DFT results

dried amorphous SiO2 with strained, exposed Si sites, 1.4 free OH/nm² and adsorbed WCl5, molecular adsorption, coverage 0.69 nm⁻² | r2SCAN+rVV10 (remark: one small patch, and a learned potential made the glass; the surface is metastable, as it has a lower form; at best metastable, as a reacted form is lower in r2SCAN+rVV10; a bond of the surface opens) | surface distortion energy 2.20 eV | adsorbate distortion energy 0.98 eV | interaction energy between the deformed adsorbate and the deformed surface -4.52 eV | nonlocal vdW term of the adsorption energy -0.59 eV | ΔZPVE upon adsorption 0.03 eV | highest harmonic vibrational frequency of the adsorbate 386 1/cm
low-density amorphous structure of InGaZnO4 at 5.24 grams per cubic centimetre, O atom (neighbours Ga at 1.89 Å (which has 3 O), Ga at 1.97 Å (4 O), In at 2.12 Å (5 O); 2.36 Å from the defect) at an O vacancy (charge +1; the missing O was bonded to 2 In, 1 Ga and 1 Zn; nearest metals Ga at 1.8 Å, Zn at 2.3 Å, In at 2.4 Å, In at 3.1 Å and Ga at 3.7 Å) | HSE06 on r2SCAN geometries (remark: not checked against measurements; a learned potential made the glass; this form is never the stable one in HSE06) | isotropic hyperfine interaction constant of the ¹⁷O nucleus -111 MHz | principal ¹⁷O hyperfine coupling constant of smallest magnitude -100 MHz | intermediate-magnitude principal value of the ¹⁷O hyperfine tensor -100 MHz | principal value of A(¹⁷O) with the largest magnitude -134 MHz